DFT results

CHGNet 0.3.0 (machine-learned potential) gives Ba4AlFeNb2O12 [Amm2] (+1.5% uniaxial strain along [010]) a volume of 13.8 Å³/atom.
PBEsol gives MoW$_{2}$Ta [P2/m] (under biaxial strain of +2.25% in the (001) plane) a volume of 16.4 Å³/atom.
PBE+D3(BJ) gives NaGaSeTe [P63mc] a volume of 27.3 Å³/atom.
SevenNet-l3i5 (machine-learned potential) predicts that WGeSi [Amm2] (uniaxial [010] strain of +1%) has a volume of 14.5 Å³/atom.